Computed values

- antipolar o-ZrO2 (Pbca) with 6.25% of cation sites occupied by Zn and 6.25% by W, relaxed lattice parameters and positions (zero stress), one Zr28Zn2W2O64 SQS, no configurational averaging: DFT-r2SCAN (remark: not checked against measurements) relative energy with respect to the ferroelectric Pca2_1 phase -0.8 meV per formula unit
- cubic Y2O3 (space group Ia-3), N on O's site, net spin 1 μB at charge +4 and 2 μB at charge +3, in a metastable form at charge +3: DD-r2SCAN + one-dimensional multiphonon theory with HSE06 coupling (remark: it has rearranged away from the named sites; one charge is never the lowest (negative U); from an extrapolated curve; other routes probably dominate; such values missed their lab check badly, and real capture can be far faster) direct MPE electron capture cross section at 300 K (initial charge +4) 2.5e-23 cm²
- PtAl2 (platinum dialuminide) (space group Fm-3m), zirconium diffusing by the vacancy mechanism, replacing aluminum, with an aluminum-site vacancy as its partner: RPBE on r2SCAN geometries (remark: not checked against measurements) vacancy–solute binding energy, positive for attraction 0.17 eV
- free-standing (-111) slab of monoclinic (P21/c) Hf0.5Zr0.5O2 with 6 cation layers, Hf/Zr alternate-plane ordering, clean, 1 Ca-for-Hf substitution and 1 V_O per 44 Å² surface unit cell, dopants in the subsurface cation plane (second from the surface): one-shot HSE06 on r2SCAN+rVV10 orbitals and geometries (remark: not checked against measurements; includes a move of the O vacancy to the surface) Ca incorporation energy per Ca (rock-salt CaO in, monoclinic HfO2 out) 0.492 eV per Ca
- the sublimation 2 BiF5(s) → Bi2F10(g), chain structure, space group I4/m, 1 formula unit per primitive cell: rev-vdW-DF2 (remark: this method missed its lab check on differences between like compounds; the crystal's bond lengths may be wrong, to judge by measurements; this functional's sublimation energies depend on the pseudopotentials) sublimation energy at 0 K without ZPE 85.3 kJ/mol, enthalpy change on sublimation at 298 K 80.6 kJ/mol
- gaseous Ti(tBu)(OMe)3, name: (tert-butyl)trimethoxotitanium: ωB97M-V without VV10//ωB97X-D3(BJ) net dipole moment 1.32 D
- a-In–Ga–Zn–O with cation ratio In:Ga:Zn = 2:3:1, O atom (bonded to 2 In and 1 Ga; 3.32 Å from the defect) at an O vacancy (charge 0; the missing O was bonded to 1 In, 1 Ga and 2 Zn; nearest metals Ga at 1.3 Å, Zn at 1.8 Å, Zn at 1.9 Å, In at 2.4 Å and In at 3.3 Å): DFT-r2SCAN (remark: not checked against measurements; a learned potential made the glass; with the core hole its sign may differ) initial-state O 1s core-level binding energy shift relative to the O average in the defect-free film -0.06 eV, ΔE_B(O 1s, initial state) with respect to the same site in the defect-free cell 0.09 eV
- amorphous In-Ga oxide (In:Ga = 1:2), O atom (bonded to 3 In and 1 Ga; 3.16 Å from the defect) at an O vacancy holding one H (charge +1; as H on metal; the missing O was bonded to 2 Ga; nearest metals Ga at 1.8 Å, Ga at 2.0 Å, Ga at 2.7 Å, In at 3.3 Å and In at 3.6 Å): DFT-r2SCAN (remark: such values missed their lab check; a learned potential made the glass) ¹⁷O quadrupolar coupling constant C_Q 1.42 MHz, asymmetry parameter of the nuclear quadrupole interaction 0.81